Calculated properties

r2SCAN+D3(BJ)-ATM gives a sheet of 2H-TaS2 (space group P63/mmc) (2 layers) a cleaving energy of 0.33 J/m².
PET-MAD-S 1.6+D3(BJ) (machine-learned potential) gives a 2D form of Sn3S5Se (space group Cm) (1 monolayer) a cleaving energy of 0.29 J/m².
LDA gives a 2D form of α-V2O5 (space group Pmmn) (1 monolayer) a cleaving energy of 0.51 J/m².
LDA gives a sheet of PbBrI (space group R3m) (2 layers) a cleaving energy of 0.20 J/m².